Simulation summary

compound	symmetry	case	functional	remark	substitution energy [eV]
monoclinic Ca₂MnSbO₆	#11	platinum replacing manganese, 1 out of 4	hybrid DFT (HSE06)	not the ground state	4.52